- PdNiGe (#11): r2SCAN cell length a 3.616 Å, unit-cell parameter b 3.607 Å, lattice parameter c 6.208 Å, theoretical density 9.752 g/cm3, average nearest-neighbor distance 2.390 Å, mean interatomic distance between germanium and its 9 nearest neighbouring atoms 2.500 Å; vs experimental value: PdNiGe (PbFCl type, P4/nmm): density = 9.74 g/cm³ (X-ray density, X-ray diffraction)
- In6N2P3As (Cm), Si substituting for As, 1 in 4: r2SCAN cell length a 6.874 Å, unit-cell parameter b 11.93 Å, lattice parameter c 6.909 Å, avg. dopant–NN distance (4 neighbors) 2.601 Å, relative change in volume per atom -0.064 %
- Al5W (P6_322, No. 182), bismuth at the aluminum position (site 3 of 3), site fraction 1/30: r2SCAN cell length a 4.916 Å, lattice parameter c 8.876 Å, avg. dopant–NN distance (12 neighbors) 2.890 Å, relative change in volume per atom 2.478 %
- rock-salt InSe (#225), Sc_In defect, 6.25% Sc doping: r2SCAN cell length a 5.868 Å, avg. dopant–NN distance (6 neighbors) 2.762 Å, relative change in volume per atom 0.271 %
- O1-NiO₂, Zn_Ni defect, 16.7% Zn doping: r2SCAN+D3(BJ) cell length a 2.807 Å, avg. dopant–NN distance (6 neighbors) 1.956 Å, relative change in volume per atom 1.365 %
- cubic BAs, In_B defect, substitution level 1/27: r2SCAN cell length a 4.841 Å, avg. dopant–NN distance (4 neighbors) 2.401 Å, relative change in volume per atom 3.473 %
- Hf₂AlGe₄ (#115), Mn_Hf defect, substitution level 1/8: r2SCAN cell length a 3.739 Å, lattice parameter c 9.249 Å, avg. dopant–NN distance (10 neighbors) 2.826 Å, relative change in volume per atom -0.827 %
- NiBi₂F₈, Hf_Bi defect in a sheet, substitution level 1/6: r2SCAN (remark: not the ground state) cell length a 3.508 Å, unit-cell parameter b 19.02 Å, geometric thickness (center to center of the outermost atoms) 2.747 Å, avg. dopant–NN distance (8 neighbors) 2.117 Å, change in the in-plane area per atom -0.996 %
- BaSrTiS4 (P21/m): r2SCAN cell length a 6.868 Å, unit-cell parameter b 6.783 Å, lattice parameter c 8.668 Å
- LaYO2Te (I4mm): r2SCAN cell length a 4.024 Å, lattice parameter c 12.85 Å, theoretical density 6.185 g/cm3, average nearest-neighbor distance 2.531 Å, separation of the closest pair of atoms 2.259 Å
- Ti2CoZn (P4/mmm), Ni substituting for Zn, 1 in 8: r2SCAN cell length a 3.039 Å, lattice parameter c 6.148 Å, avg. dopant–NN distance (14 neighbors) 2.831 Å, relative change in volume per atom 1.229 %
- Pd3Au4AgSn8 (P-3m1), Zn substituting for Sn (site 4 of 4), 1 in 24: r2SCAN cell length a 4.213 Å, lattice parameter c 22.45 Å, avg. dopant–NN distance (6 neighbors) 2.710 Å, relative change in volume per atom -0.658 %
- NbFe₂In (#225): PBEsol cell length a 6.053 Å
- GaSb (#166): r2SCAN cell length a 4.344 Å, lattice parameter c 21.34 Å, theoretical density 5.468 g/cm3, average nearest-neighbor distance 2.566 Å, separation of the closest pair of atoms 2.464 Å; vs experimental value: GaSb (F-43m): density = 5.6 g/cm³ (solid at its melting point)
- MgZn₂S₃ (#8), Cd_Zn defect, substitution level 1/10: r2SCAN cell length a 6.747 Å, unit-cell parameter b 11.69 Å, lattice parameter c 3.892 Å, avg. dopant–NN distance (4 neighbors) 2.522 Å, relative change in volume per atom 1.751 %
- Li₂CeN₂ (#164), S_N defect, substitution level 1/12: PBEsol cell length a 3.590 Å, lattice parameter c 5.543 Å, avg. dopant–NN distance (7 neighbors) 2.493 Å, relative change in volume per atom 4.558 %